the transition state of the gas-phase reaction RuCp2 + Si(NH2)(OSiH3)3 → Ru(NH2)Cp + Si(OSiH3)3(cyclo[CHCHCHCHCH]) (singlet path, step 1 of 2; second reactant: a molecular model of an amino group on oxide; surface modeled: silicon oxynitride) was studied in ωB97X-D3(BJ) (remark: another of the model's groups binds in the highest saddle, which may lie too low), where its r_Ru–C (bond cleaved in the reaction) equals 2.16 angstrom, its MBO of the Ru–C bond that breaks in the reaction equals 1.29, its r_Si–N (bond cleaved in the reaction) equals 1.81 angstrom, its MBO of the Si–N bond that breaks in the reaction equals 0.96, its Ru–N distance (bond formed in the reaction) equals 2.14 angstrom and its Ru–N Mayer BO (bond made in the reaction) equals 0.46.
the CpRu(CO)2(C2H5) + CH3SH gas-phase protolysis to Ru(C2H5)(CH3S)(CO)2 + CpH was studied in ωB97X-D3(BJ), where its length of the reacting Ru–C bond in the first reactant equals 2.25 angstrom, its Mayer bond order of the reacting Ru-C bond in the first reactant equals 1.82, its Hirshfeld atomic charge on ruthenium in reactant 1 equals 0.33 e, its H–S interatomic distance for the bond undergoing reaction in the second reactant equals 1.34 angstrom and its Mayer bond index for the H-S bond that reacts in the second reactant equals 0.98.
Within ωB97X-D3(BJ), the transition state of the gas-phase protolysis Ru(dmpd)2 + HI → Ru(dmpd)I + Hdmpd (singlet path, step 1 of 2; Hdmpd: 2,4-dimethyl-1,3-pentadiene, dmpd: 2,4-dimethylpentadienyl) is found to have a r_Ru–C (bond cleaved in the reaction) of 2.18 angstrom, a MBO of the Ru–C bond that breaks in the reaction of 2.65, a r_H–I (bond cleaved in the reaction) of 2.23 angstrom, a MBO of the H–I bond that breaks in the reaction of 0.40, a Ru–I distance (bond formed in the reaction) of 3.90 angstrom and a Ru–I Mayer BO (bond made in the reaction) of 0.09.